Simulation summary

* In-Ga-O in the amorphous phase (In:Ga at. ratio 1:1), O atom (bonded to 1 In and 2 Ga; 3.70 Å from the defect) at interstitial H (charge -1; as H on metal; nearest metals Ga at 1.6 Å, In at 1.9 Å, Ga at 2.7 Å, In at 2.9 Å and Ga at 3.0 Å): HSE06 on r2SCAN geometries (remark: such values missed their lab check; a learned potential made the glass; usually not the lowest form at this charge) C_Q(¹⁷O) 4.00 MHz
* InGaZnO4 (amorphous, low density, 4.75 g/cm³), O atom (bonded to 3 In at 2.00 to 2.09 Å), defect-free quenched configuration #5: r2SCAN with semicore states (remark: such values missed their lab check; a learned potential made the glass) C_Q(¹⁷O) 5.05 MHz
* amorphous In-Ga-Zn oxide (In:Ga:Zn = 10:1:1), O atom (bonded to 4 In; 3.86 Å from the defect) at an O vacancy (charge 0; the missing O was bonded to 2 In and 1 Zn; nearest metals In at 1.7 Å, In at 1.9 Å, Zn at 2.1 Å, In at 3.4 Å and In at 3.5 Å): HSE06 on r2SCAN geometries (remark: such values missed their lab check; a learned potential made the glass; it may ionize in a larger cell) C_Q(¹⁷O) 1.97 MHz
* amorphous In-Ga-Zn-O (In:Ga:Zn = 2:1:1), O atom (bonded to 1 Ga and 3 Zn at 1.88 to 2.11 Å), defect-free quenched configuration #7: LAK on r2SCAN geometries (remark: such values missed their lab check; a learned potential made the glass) C_Q(¹⁷O) 2.67 MHz
* In-Ga-O in the amorphous phase (In:Ga at. ratio 3:1), O atom (bonded to 2 In and 1 Ga; 3.16 Å from the defect) at an O vacancy holding two H (charge +2; as one H on metal and a hydroxyl; the missing O was bonded to 3 In; nearest metals In at 1.8 Å, In at 2.2 Å, In at 2.3 Å, In at 3.7 Å and In at 3.7 Å): r²SCAN (remark: such values missed their lab check; a learned potential made the glass) C_Q(¹⁷O) 4.92 MHz, asymmetry parameter η of the electric field gradient tensor 0.26
* amorphous In-Ga-Zn-O (In:Ga:Zn = 3:1:2), O atom (neighbours Ga at 1.88 Å (which has 4 O), In at 2.20 Å (5 O), In at 2.25 Å (6 O), In at 2.33 Å (5 O); 2.71 Å from the defect) at an O vacancy holding one H (charge +1; as H on metal; the missing O was bonded to 3 In; nearest metals In at 2.0 Å, In at 2.0 Å, In at 2.2 Å, Ga at 3.5 Å and Zn at 3.7 Å): LAK on r2SCAN geometries (remark: such values missed their lab check; a learned potential made the glass) C_Q(¹⁷O) -2.40 MHz, asymmetry parameter η of the electric field gradient tensor 0.79
* amorphous In-Ga-Zn oxide (In:Ga:Zn = 2:1:2), O atom (bonded to 2 In and 1 Zn at 2.02 to 2.14 Å), defect-free, quenched sample 2: HSE06 on r2SCAN geometries (remark: such values missed their lab check; a learned potential made the glass) C_Q(¹⁷O) 5.86 MHz
* Ga-Zn-O in the amorphous phase (Ga:Zn at. ratio 2:1), O atom (bonded to 3 Ga; 2.88 Å from the defect) at an O vacancy holding one H (charge +1; as H on metal; the missing O was bonded to 2 Ga and 1 Zn; nearest metals Ga at 1.8 Å, Zn at 2.2 Å, Ga at 2.8 Å, Ga at 3.1 Å and Ga at 3.3 Å): LAK on r2SCAN geometries (remark: such values missed their lab check; a learned potential made the glass) C_Q(¹⁷O) 5.76 MHz
* amorphous In-Ga-Zn-O (In:Ga:Zn = 4:1:1), O atom (bonded to 2 In, 1 Ga and 1 Zn; 2.83 Å from the defect) at an O vacancy (charge 0; the missing O was bonded to 2 In and 2 Ga; nearest metals Ga at 1.5 Å, Ga at 1.7 Å, In at 2.3 Å, In at 2.4 Å and Ga at 3.4 Å): r²SCAN (remark: such values missed their lab check; a learned potential made the glass; the structure isn't a minimum in HSE06) C_Q(¹⁷O) -1.86 MHz, asymmetry parameter η of the electric field gradient tensor 0.32
* amorphous In-Ga-Zn oxide (In:Ga:Zn = 5:1:6), O atom (bonded to 2 In and 2 Zn at 1.95 to 2.24 Å), defect-free, quenched sample 3: r2SCAN with semicore states (remark: such values missed their lab check; a learned potential made the glass) C_Q(¹⁷O) -1.07 MHz
* amorphous In-Ga-Zn oxide (In:Ga:Zn = 3:1:1), O atom (bonded to 2 In, 1 Ga and 1 Zn; 2.83 Å from the defect) at an O vacancy holding one H (charge +1; as H on metal; the missing O was bonded to 3 In; nearest metals In at 2.1 Å, In at 2.1 Å, In at 2.1 Å, Ga at 3.5 Å and In at 3.8 Å): r²SCAN (remark: such values missed their lab check; a learned potential made the glass) C_Q(¹⁷O) 2.50 MHz, asymmetry parameter η of the electric field gradient tensor 0.37
* amorphous In-Ga-Zn-O (In:Ga:Zn = 1:4:1), O atom (bonded to 3 Ga; to 3 Ga and 1 Zn without the defect; 3.04 Å from the defect) at an O vacancy holding one H (charge +1; as H on metal; the missing O was bonded to 1 In and 2 Ga; nearest metals Ga at 1.9 Å, In at 2.5 Å, Ga at 2.9 Å, Ga at 2.9 Å and Ga at 3.3 Å): r²SCAN (remark: such values missed their lab check; a learned potential made the glass) C_Q(¹⁷O) 4.78 MHz, asymmetry parameter η of the electric field gradient tensor 0.60